Simulation summary

Crystal; Symmetry; Case; Theory; Remark; Result
HfAuAl; P-6m2; neutral Hf vacancy, 36-atom cell; HSE06 hybrid DFT; doubtful; N(E) within ~0.4 eV of E_F 0.430 states/eV per atom
tetragonal AlCuPt2; P4/mmm; Fe_{Al} center, sublattice concentration 1/8; r2SCAN meta-GGA; -; "a 3.969 Å; c-axis length 3.492 Å; ⟨d⟩ from the doped site to its 12 NNs 2.696 Å; volumetric strain based on volume per atom 0.003 %"